Formula; Case; Functional; Remark; C_Q(¹⁷O) [MHz]; Quadrupole asymmetry parameter η
a-InGaZnO4; "O atom (bonded to 2 In and 2 Ga; 2.58 Å from the defect) at an O vacancy holding one H (charge +1; as H on metal; the missing O was bonded to 1 In, 1 Ga and 1 Zn; nearest metals Ga at 2.0 Å, In at 2.3 Å, Zn at 2.5 Å, Ga at 2.8 Å and Ga at 3.2 Å)"; DFT (r2SCAN); "such values missed their lab check; a learned potential made the glass"; 2.97; 0.23